First-principles data

the Al$_3$Fe$_4$Si (110) surface (space group P4/mmm, #123) (9.9 Å thick film) was studied in DFT-LDA, where its magnetization M equals 0.43 μB/atom. Within HSE, In substituting for Hg (site 3 of 3) in Hg3SSe2 (space group Cc) (1 in 18) (remark: doubtful: it includes the strain energy of another functional's geometry) is found to have a substitution energy of -0.68 eV. Within DFT-LDA, a sheet of WMoO6 (space group Pm) (2 layers) (remark: doubtful) is found to have an electron affinity of 7.22 eV. CdCu$_2$SiSe$_3$Te (space group Cm, #8) was studied in HSE, where its lattice parameter a equals 8.318 Å, its unit-cell edge length b equals 8.247 Å, its c equals 6.925 Å, its D$_{calc}$ equals 5.457 g/cm3, its mean nearest-neighbor separation equals 2.409 Å and its β (conventional cell) equals 125.9 degrees. Within GGA-PBEsol, Mn$_{\mathrm{Si}}$ in Fe$_5$B$_2$Si (space group I4/mcm, #140) (1-in-4 replacement) (remark: doubtful: it relaxed to a cell whose proportions differ from the given one's by over 8%) is found to have a substitution energy of 2.22 eV. Within r²SCAN, C$_{\mathrm{N}}$ (site 5 of 6) in WBaN$_3$ (space group P1, #1) (1-in-18 replacement) is found to have a computed largest gap near E$_F$ of 0.517 eV and a computed energy gap between occupied and unoccupied states of 0.517 eV. Al$_3$Ti$_5$ (space group Fmmm, #69) was studied in r²SCAN, where its mean atomic volume equals 16.4 Å³ per atom. Within HSE, Cu$_{\mathrm{Cr}}$ in GaCr$_4$W (space group F$\bar{4}$3m, #216) (1-in-16 replacement) is found to have a substitution energy of 0.64 eV. the Cu$_2$Pt (001) surface (space group I4$_1$/amd, #141) (22.3 Å thick film) was studied in vdW-DF3-opt2 (remark: doubtful: it includes the strain energy of another functional's geometry), where its surface energy σ equals 2.02 J/m^2. Within r²SCAN, ditantalum silicide (Ta$_2$Si) (space group Pnma, #62) is found to have a lattice parameter a of 6.730 Å, a unit-cell edge length b of 3.487 Å and a c of 8.299 Å. Ga$_6$AuRu$_5$ (space group Immm, #71) was studied in PET-OMAD-S (machine-learned potential), where its ΔE$_f$ equals -0.33 eV atom⁻¹. Ga$_4$NiCo$_2$Ir (space group R$\bar{3}$m, #166) was studied in PET-OMat-S (machine-learned potential) (remark: without LO-TO splitting), where its highest-frequency Γ mode without LO–TO splitting equals 215 1/cm.